Crystal, Symmetry, System, Theory, Remark, IP [eV]
brannerite-type zinc metavanadate (201) surface, -, -, r2SCAN meta-GGA, -, 8.51
Cs3Na2CuAs2 (0001) surface, P6_3/mmc, -, r2SCAN+rVV10, -, 1.29
AlTe (aluminum monotelluride), C2/m, (100) facet, r2SCAN+rVV10, -, 4.97
CuAlGe2N4 (010) surface, Pc, -, r2SCAN meta-GGA, -, 4.83
Hf2N2Po (100) surface, C2/c, -, r2SCAN meta-GGA, -, 5.35
Cs2CaO2 (010) surface, Ibam, -, r2SCAN+rVV10, -, 2.76
LiOH·H2O (110) surface, C222_1, -, r2SCAN+rVV10, -, 6.60
Ba2La2O5, P-3m1, (0001) surface, r2SCAN+rVV10, -, 6.06
Gd3InO6, R-3, (21-34) surface, r2SCAN meta-GGA, -, 4.67
Mg2InSbN4, Pmn21, (010) surface, r2SCAN meta-GGA, -, 5.11
Hg5In2S8, I-4m2, (001) surface, r2SCAN+rVV10, -, 5.98
CsThCuPo3 (101) surface, Pnma, -, r2SCAN+rVV10, -, 4.12
Ag2BiIF4 (001) surface, P4/mmm, -, r2SCAN meta-GGA, -, 5.60
Pb3CuSiSe4Br3 (10-10) surface, P6_3, -, r2SCAN meta-GGA, -, 5.60
NaSr3AlAs2Se2 (113) surface, P2/m, -, r2SCAN+rVV10, -, 3.82
Li6O(AsO4)Cl (110) surface, F-43m, -, r2SCAN meta-GGA, -, 6.47
Ga2GeS, I-42d, (110) surface, r2SCAN meta-GGA, -, 5.13
Cr2VBO6 (010) surface, Pnma, -, r2SCAN meta-GGA, -, 4.58
CoGaS3, P321, "(0001) surface, no spin", r2SCAN+rVV10, -, 4.01
CsAgPt3Se4, P6/mmm, (0001) surface, r2SCAN+rVV10, -, 3.17
LiMg2Al9Sb8Te4 (230) surface, I222, -, r2SCAN+rVV10, -, 5.15
AgBeGaO3 (11-20) surface, R3m, -, r2SCAN meta-GGA, -, 5.51
alpha-quartz germanium dioxide (0001) surface, -, -, r2SCAN meta-GGA, -, 8.70
monoclinic Ga2S3, Cc, (010) surface, r2SCAN meta-GGA, -, 6.16
HgInAsSe (11-20) surface, R3m, -, r2SCAN+rVV10, -, 5.38
K2AgSbO4, P4/mmm, (100) surface, r2SCAN meta-GGA, -, 3.97
AgCuTa2O6, C2/m, (111) surface, r2SCAN meta-GGA, -, 7.45
K2PtTe2 (110) surface, Immm, -, r2SCAN+rVV10, -, 3.61
Cd6Te5S (010) surface, Cm, -, r2SCAN+rVV10, -, 5.62
Ba2BiInSe5, Pnma, (011) surface, r2SCAN+rVV10, -, 4.94
Nd8O9Se3 (22-1) surface, P2_1/m, -, r2SCAN meta-GGA, 4f levels left out, 4.75
orthorhombic antiperovskite Ca3SiO (001) surface, Pnma, -, r2SCAN+rVV10, -, 1.98